{"compound": "the reaction MoF6* + SiI3* → MoF5* + SiFI3* on Mo/Si-terminated tetragonal MoSi2(110)", "method": "optB88-vdW//rev-vdW-DF2", "remark": "this method puts whole depositions too far uphill", "ΔE_rxn (species adsorbed separately) [eV]": -1.98}
{"compound": "Ge(100)-(2×1), with one Br on each dimer atom", "system": "etch step (*Ge)GeBr3 → *GeBr + GeBr2(g) (GeBr2 leaving; once the site has reacted with 2 Br2), 1.28 nm² cell", "method": "HSE06-D3(BJ)//r2SCAN+rVV10", "remark": "not checked against measurements; includes the strain of a crowded layer; may include the relief of strain in an etched pit; other bonds change too", "E(adsorbed products) − E(reactants), before desorption [eV]": -0.59}
{"compound": "reaction Hf(N(CH3)2)2(NH3)(Cp)* → Hf(HN(CH3)2)(N(CH3)2)(NH2)(Cp)* on Hf/N-terminated HfN(100)", "method": "RPBE//rev-vdW-DF2", "remark": "this method puts whole depositions too far uphill", "ΔE_rxn (species adsorbed separately) [eV]": -0.65}
{"compound": "CHC(C)NH(a) → CHC(C)N(a) + H(a) on CoSi2(110)-Co/Si", "method": "r2SCAN+rVV10//rev-vdW-DF2", "remark": "not checked against measurements", "ΔE_rxn (species adsorbed separately) [eV]": 0.00}
{"compound": "hydrogenated amorphous carbon (a-C:H, 36 at.% H, C96H54 cell)", "system": "reaction C-C + HBr → C-Br + H-C of one molecule with one C-C bond, at one 1.58 Å bond picked for a low transition state, with the attacked C bonded to 1 H and 2 C, and the leaving C to 4 C at angles of 91°, 113° and 133° to the bond", "method": "r2SCAN+rVV10", "remark": "this method missed its lab check on reaction energies; the glass is a bond-switching model; the search may have missed a lower form", "overall reaction energy from the free gas molecule and guest-free glass to the product (negative if downhill) [eV]": -1.05}
{"compound": "CH3N(CH2)CH2* → CH2N(CH2)CH2* + H* step on a η2-CuAl(001) slab with Al/Cu termination, Miller indices referred to axes b < c < a", "method": "r2SCAN+rVV10//rev-vdW-DF2", "remark": "not checked against measurements", "ΔE_rxn (species adsorbed separately) [eV]": 0.83}
{"compound": "the reaction Al(CH3)F* → Al(CH3)* + F* on Al-terminated Ni2Al3(10-11)", "method": "RPBE//rev-vdW-DF2", "remark": "this method puts whole depositions too far uphill", "ΔE_rxn (species adsorbed separately) [eV]": -0.35}
{"compound": "the reaction cyclo[CCHCHCHCHCH]* → CHCHCHCHCHC* on Co(0001)", "method": "rev-vdW-DF2", "remark": "not checked against measurements", "ΔE_rxn (species adsorbed separately) [eV]": -0.07}